Calculated properties

- B2 TiRu [Pm-3m], Ni substituting for Ru, 1 in 16: DFT-PBEsol near-Fermi-level density of states (DOS, window half-width ≈ 0.4 eV) 0.411 states/eV per atom
- NiCu2Al [P4/mmm]: hybrid DFT (HSE06) near-Fermi-level density of states (DOS, window half-width ≈ 0.4 eV) 0.315 states/eV per atom, arithmetic mean of the Voigt and Reuss shear moduli 56.89 GPa, VRH Young's modulus 151.5 GPa, c<sub>11</sub> 188.5 GPa, c<sub>12</sub> 152.4 GPa, c<sub>13</sub> 116.5 GPa
- LaIrPdGa2 [P4/nmm]: optB88-vdW near-Fermi-level density of states (DOS, window half-width ≈ 0.4 eV) 0.714 states/eV per atom
- La<sub>5</sub>CSe<sub>4</sub> [I4, No. 79], Te dopant on a Se site, 1-in-12 replacement: hybrid DFT (HSE06) near-Fermi-level density of states (DOS, window half-width ≈ 0.4 eV) 0.374 states/eV per atom
- Co<sub>2</sub>Pt<sub>3</sub>Cu<sub>3</sub> [R3m, No. 160], Ga dopant on a Co site (next to 6 Co and 6 Cu), x_Ga = 12.5%: DFT (r2SCAN) near-Fermi-level density of states (DOS, window half-width ≈ 0.4 eV) 0.713 states/eV per atom, spin polarization ratio near the Fermi energy -25.78 %, net magnetic moment of the simulation cell (spin only) 14.02 μ_B, maximum site-projected spin moment 2.095 μ_B
- NiSi [Pmmn], Mo substituting for Ni, 1 in 16: DFT (LDA) near-Fermi-level density of states (DOS, window half-width ≈ 0.4 eV) 0.267 states/eV per atom
- VMoSb<sub>4</sub> [Cm, No. 8], Bi dopant on a Sb site (next to 2 Mo, 3 Sb and 1 V), 1-in-24 replacement: DFT (r2SCAN) near-Fermi-level density of states (DOS, window half-width ≈ 0.4 eV) 0.491 states/eV per atom
- LiNb<sub>2</sub>O<sub>4</sub> [Pnnm, No. 58], neutral Nb vacancy defect, 28-atom supercell: DFT (r2SCAN) near-Fermi-level density of states (DOS, window half-width ≈ 0.4 eV) 0.340 states/eV per atom
- CrB-type scandium monosilicide: DFT (LDA) near-Fermi-level density of states (DOS, window half-width ≈ 0.4 eV) 0.525 states/eV per atom
- CaLa2RhS5O [P1]: DFT (r2SCAN) near-Fermi-level density of states (DOS, window half-width ≈ 0.4 eV) 0.211 states/eV per atom
- V<sub>5</sub>Pd<sub>7</sub> [C2/m, No. 12]: TM near-Fermi-level density of states (DOS, window half-width ≈ 0.4 eV) 0.996 states/eV per atom
- MgScSe<sub>2</sub> [P-3m1, No. 164], S dopant on a Se site (next to 3 Mg and 3 Sc), 1-in-18 replacement: DFT (r2SCAN) near-Fermi-level density of states (DOS, window half-width ≈ 0.4 eV) 0.338 states/eV per atom
- zirconium monosulfide [P4/nmm, No. 129], O dopant on a S site, 1-in-16 replacement: DFT-PBEsol near-Fermi-level density of states (DOS, window half-width ≈ 0.4 eV) 0.581 states/eV per atom
- Hf<sub>2</sub>ZrSn<sub>2</sub>Se<sub>10</sub> [P-1, No. 2], neutral Se vacancy defect (next to 1 Sn and 2 Zr), 30-atom supercell: DFT (LDA) near-Fermi-level density of states (DOS, window half-width ≈ 0.4 eV) 0.218 states/eV per atom
- MgRh<sub>4</sub>Zn<sub>2</sub>Ge [P4/mmm, No. 123], Au dopant on a Zn site (site 2 of 2), 1-in-8 replacement: DFT (r2SCAN) near-Fermi-level density of states (DOS, window half-width ≈ 0.4 eV) 0.366 states/eV per atom
- HfZrV4 [F-43m], neutral Hf vacancy, 24-atom cell: DFT-PBEsol near-Fermi-level density of states (DOS, window half-width ≈ 0.4 eV) 1.419 states/eV per atom